First-principles data

Compound & Symmetry & System & Functional & Strain energy per atom [meV per atom] & Average in-plane normal stress (+ tensile, − compressive) [GPa] \\
\hline
Mn₂SiTeO₇ & Cm, monoclinic & -1.6% (001) biaxial strain & PET-OMat-S (machine-learned potential) & 3.482 & -2.919 \\